freestanding anatase-phase (I41/amd) TiO2 nanosheet with (101) faces and 6 cation layers, (2×1) surface supercell, unpassivated, 2 Lu_Ti + 1 V_O per 39 Å², dopants in the central layers / r2SCAN+rVV10 (remark: not checked against measurements) / mean change on doping in the bond vectors of cation layer 1 (counted from the surface, mean of both faces) 0.04 Å / mean change on doping in the bond vectors of cation layer 2 (counted from the surface, mean of both faces) 0.15 Å / mean change on doping in the bond vectors of cation layer 3 (counted from the surface, mean of both faces) 0.47 Å
t-ZrO2 (101) slab in vacuum (P42/nmc, 6 cation layers), indexed on a 3.6 × 3.6 × 5.2 Å cell, clean surfaces, 1 Y substituting for Zr and 1 interstitial H per 45 Å² cell, dopants in the subsurface cation layer / r2SCAN+rVV10 (remark: not checked against measurements) / mean change on doping in the bond vectors of cation layer 1 (counted from the face near the dopants) 0.54 Å / mean change on doping in the bond vectors of cation layer 2 (counted from the face near the dopants) 0.33 Å / mean change on doping in the bond vectors of cation layer 3 (counted from the face near the dopants) 0.09 Å / mean change on doping in the bond vectors of cation layer 4 (counted from the face near the dopants) 0.03 Å / mean change on doping in the bond vectors of cation layer 5 (counted from the face near the dopants) 0.01 Å / mean change on doping in the bond vectors of cation layer 6 (counted from the face near the dopants) 0.02 Å